{"compound": "MgZnO (Mg fraction 0.375)/ZnO heterostructure on a (10−10) ZnO substrate", "method": "HSE06 with spin–orbit coupling", "conduction band lineup (ZnO measured from Mg0.375Zn0.625O) [eV]": -0.473, "calculated band gap of Mg0.375Zn0.625O [eV]": 3.312, "calculated band gap of ZnO [eV]": 2.471}
{"compound": "OsO2/6H-SiC(000-1) Schottky junction", "method": "r2SCAN", "interface energy [J/m²]": -2.94}
{"compound": "Zn(0001) bonded to Al2O3(01−12) (corundum type)", "method": "r2SCAN+rVV10", "remark": "this method failed a lab check: a work of adhesion's change between two substrates", "work of interfacial separation per unit area [J/m²]": 0.72, "adhesion work (no more than twice the surface energy of the metal) [J/m²]": 0.72, "wetting angle [°]": 76}
{"compound": "VB/AlGaN2(0001) Schottky junction", "method": "r2SCAN", "interface energy [J/m²]": 2.44}
{"compound": "Al substituting for Ge or Si at the PtSi(110)/Si0.5Ge0.5(111) interface", "system": "1.25×10¹⁴ atoms/cm²", "method": "HSE06", "remark": "the Fermi level reaches a band edge; an idealized interface; the same calculation in r2SCAN failed its lab check", "ΔΦBn (doped − undoped) [eV]": -0.02}
{"compound": "NiSi/Si(110) Schottky junction, with Ca segregated at the interface", "method": "r2SCAN", "interface energy [J/m²]": 0.95}
{"compound": "Cr(110) bonded to anti-rutile-structured Ti2N(110)", "method": "r2SCAN+rVV10", "work of interfacial separation per unit area [J/m²]": 3.29, "adhesion work (no more than twice the surface energy of the metal) [J/m²]": 3.29, "wetting angle [°]": 87, "equilibrium interface separation deq [angstrom]": 1.83}
{"compound": "CuAl(001)/BiCuS2(001) interface", "method": "r2SCAN+rVV10", "remark": "this method failed a lab check: work of separation", "interface separation energy [J/m²]": 1.40}
{"compound": "ZrNi2Ga/AlP(001) Schottky junction", "method": "r2SCAN with HSE06 band edges", "remark": "this method failed its lab check", "n-type Schottky barrier height [eV]": 0.53, "p-type Schottky barrier height [eV]": 1.73}
{"compound": "HfSiO4(110)/TiC(100) interface", "method": "r2SCAN+rVV10", "remark": "an idealized interface; this method failed its lab check", "clamped-ion interfacial 1/C [m²/F]": 2.7, "EOT increase with ions held fixed [angstrom]": 0.9}
{"compound": "Nb3In/SiGe(110) Schottky junction", "method": "r2SCAN", "interface energy [J/m²]": 0.36}
{"compound": "ScNbO4(110)/InAs(110) interface", "method": "r2SCAN+rVV10", "interface separation energy [J/m²]": 0.48, "closest atomic contact across the interface [angstrom]": 2.11, "interface dipole [eV]": -0.52}